| Crystal | Case | Functional | Remark | Result |
|---|---|---|---|---|
| (101) face of α-cristobalite SiO$_{2}$ carrying 4.9 F per nm² and then 4.9 added HF per nm² | recoil ejection of HF from the surface, kick along the outward normal to the group HF as a whole, which has no covalent bonds to the surface and whose F lies 1.21 Å below the highest atom, 1.63 nm² cell at 0 K, one trajectory after a recoil of 1.106 eV | r²SCAN molecular dynamics | may be off, as the trajectory didn't conserve energy well | largest substrate-atom displacement u$_{max}$ at the instant the emitted HF gets clear 0.67 Å |
| initially bare amorphous HfO2, then modified (added HCl: 10.0 per nm²) | recoil ejection of HCl from the surface, kick along the outward normal to the group HCl as a whole, which has no covalent bonds to the surface and whose Cl lies 1.31 Å below the highest atom, 1.19 nm² cell at 0 K, one trajectory after a recoil of 0.4014 eV | r²SCAN molecular dynamics | may be off, as the trajectory didn't conserve energy well; a learned potential made the glass | largest substrate-atom displacement u$_{max}$ at the instant the emitted HCl gets clear 0.42 Å |